Computed values

According to mBJ, HfMoTiO6 in P3m1 has a calculated bandgap of 1.61 eV.

At the B3LYP level, zinc-blende SnC in F-43m shows a calculated bandgap of 1.75 eV.